Formula & Symmetry & System & Theory & Remark & Result \\
\hline
CaMgAg$_4$ & F$\bar{4}$3m, cubic & - & MS-B86bl & - & average DOS within approximately ±0.4 eV of the Fermi level 0.466 states/eV per atom \\
Sc4FeRh3 & I4/mmm & neutral Sc-on-Rh antisite (site 2 of 2), 32-atom cell & MS-B86bl & doubtful: the average over energy may be far from the value at the Fermi level itself, and can even change the other way & average DOS within approximately ±0.4 eV of the Fermi level 0.412 states/eV per atom \\
Ir$_7$SbSi$_{10}$ & Cm, monoclinic & closely spaced dopants & r2SCAN & doubtful: the cells may differ in a second way, such as a distortion that only some of them made, so their differences needn't come from the stated change & average DOS within approximately ±0.4 eV of the Fermi level 0.176 states/eV per atom \\
Nb$_2$CuC & P6$_3$/mmc, hexagonal & Mn$_{\mathrm{Nb}}$ defect, 1-in-16 replacement & PBEsol & - & average DOS within approximately ±0.4 eV of the Fermi level 0.641 states/eV per atom \\
Fe$_3$Co$_5$ & I4/mmm, tetragonal & - & optB86b-vdW+SOC & - & average DOS within approximately ±0.4 eV of the Fermi level 1.369 states/eV per atom; largest on-site spin moment 2.445 μ_B; largest orbital moment magnitude on any atom 0.077 μ_B \\
Co4Cu & I4/mmm & neutral Cu vacancy, 25-atom cell & OFR2 & - & average DOS within approximately ±0.4 eV of the Fermi level 1.007 states/eV per atom; spin polarization near E$_F$ -68.79 %; net spin magnetisation per cell 34.68 μ_B; largest on-site spin moment 1.789 μ_B \\
Ni$_7$RhAl$_8$ & Cmmm, orthorhombic & middle dopant pair & HSE06 & - & average DOS within approximately ±0.4 eV of the Fermi level 0.288 states/eV per atom \\
Fe$_3$O$_4$ & I4$_1$/amd, tetragonal & Pb$_{\mathrm{Fe}}$ defect (6-fold site), 1-in-12 replacement & TM & - & average DOS within approximately ±0.4 eV of the Fermi level 0.611 states/eV per atom; spin polarization near E$_F$ -64.79 %; net spin magnetisation per cell 50 μ_B; largest on-site spin moment 3.954 μ_B \\
ZrNbN$_2$ & P6$_3$mc, hexagonal & - & r2SCAN & - & average DOS within approximately ±0.4 eV of the Fermi level 0.388 states/eV per atom \\
Ru3Rh & P63/mmc & Cu substituting for Ru, 1 in 18 & HSE06 & - & average DOS within approximately ±0.4 eV of the Fermi level 0.685 states/eV per atom \\
HfTi$_2$Al$_4$ & I4/mmm, tetragonal & Pb$_{\mathrm{Al}}$ defect, 1-in-16 replacement & HSE06 & - & average DOS within approximately ±0.4 eV of the Fermi level 0.490 states/eV per atom \\
Mg$_3$Au$_2$Zn$_2$ & Cmmm, orthorhombic & - & r2SCAN & doubtful & average DOS within approximately ±0.4 eV of the Fermi level 0.253 states/eV per atom \\